First-principles data

RuSn2 (I4/mcm, tetragonal) was studied in HSE06, where its E_form equals -0.20 eV/atom.
Within r2SCAN+D3(BJ), copper metasilicate (CuSiO3) (Pmma, orthorhombic) (-1% biaxial strain in the (001) plane) (remark: not the ground state) is found to have a magnetic moment of 0.20 μB per atom.
Cs2Na2HgAs2 (R-3m, rhombohedral) was studied in PBEsol+SOC, where its isotropic shear modulus μ (Hill approximation) equals 2.91 GPa, its E_Hill equals 8.19 GPa, its second-order elastic constant C11 equals 23.84 GPa, its second-order elastic constant C12 equals 8.71 GPa and its second-order elastic constant C13 equals 10.53 GPa.
Within r2SCAN+D4, Ca2As3PN8 (P1, triclinic) is found to have a hole effective mass (harmonic mean over directions) of 1.422 m_e.
RhPt2Al3 (P4/mmm, tetragonal) was studied in HSE06, where its calculated electronic band gap equals 0.00 eV.
Within MGGAC, MgZn4Se2Te3 (I-4m2, tetragonal) is found to have a calculated minimum direct band gap of 2.482 eV.
Hf3C2N (P-3m1) (+3.6% shear strain between [0001] and [1-100]) was studied in SevenNet-0 (machine-learned potential) (remark: without LO-TO splitting), where its highest-frequency Γ mode without LO–TO splitting equals 603 cm^-1.
Within LDA, TiCu2Ga (Fm-3m) is found to have a N(E) within ~0.2 eV of EF of 0.392 states/eV per atom and a Fermi-surface average of vF of 5.219 10⁵ m/s.
Ba2ScZrO6 (C2/m) (on the lattice of Ba2YZrO6) was studied in PBEsol, where its lowest q = 0 optical phonon frequency ν_opt (minus sign if imaginary) equals 70.56 cm^-1.
Within optPBE-vdW, ScAgSSe (Cm, monoclinic) (remark: without LO-TO splitting) is found to have a highest-frequency Γ mode without LO–TO splitting of 289 cm^-1.
Cs2NaAlBr6 (Fm-3m, cubic) was studied in PBEsol+D3(BJ), where its me* equals 0.34 m_e.
HfZrSn (I4mm, tetragonal) was studied in r2SCAN, where its electrical resistivity at 300 K equals 44.5 μΩ cm.
Within rVV10, PtPdSe4 (P2_1/c, monoclinic) (+3% biaxial strain in the (001) plane) is found to have a calculated electronic band gap of 0.00 eV.
Within r2SCAN+rVV10, Ti2S2SeTe (P3m1) is found to have a lowest q = 0 optical phonon frequency ν_opt (minus sign if imaginary) of 31.74 cm^-1.
Within HSE06, Sr3Sc2O6 (I4/mmm) (-2.4% biaxial strain in the (001) plane) is found to have a calculated electronic band gap of 3.95 eV.
Within PBEsol, V4MoAl (P4/mmm, tetragonal) (at 2 GPa) (remark: without LO-TO splitting) is found to have a highest-frequency Γ mode without LO–TO splitting of 355 cm^-1.
TaRh2 (P6_3/mmc, hexagonal) was studied in r2SCAN+SOC, where its mean atomic volume equals 15.1 A^3/atom.
Within MS-B86bl, In3Ga2P4Sb (Cm) (+1.5% shear strain between [100] and [010]) is found to have a calculated minimum direct band gap of 0.664 eV.
RuCu2Al (F-43m, cubic) was studied in HSE06, where its bulk modulus K equals 176 GPa.
Al5InAs6 (P-31m, trigonal) (-3% uniaxial strain along [1-100], other dimensions held) was studied in PET-OMat-S (machine-learned potential), where its strain energy per atom equals 6.250 meV atom⁻¹ and its uniaxial stress (tension positive) equals -3.507 GPa.
Within HSE06, Mo3Rh (Pm-3n) (on the lattice of Nb3Rh) is found to have a N(E) within ~0.2 eV of EF of 1.120 states/eV per atom.
PbSiO4 (Cmmm, orthorhombic) was studied in r2SCAN, where its calculated minimum direct band gap equals 0.585 eV.
MgGe3S2Se2 (R-3m, rhombohedral) was studied in HSE06, where its mean atomic volume equals 20.6 A^3/atom.
Within HSE06, rock salt gallium nitride (Fm-3m, cubic) (-1% uniaxial strain along [001]) is found to have a calculated electronic band gap of 1.80 eV. In the lab, unstrained GaN (adamantine) shows a band gap of 3.4 eV (300 K).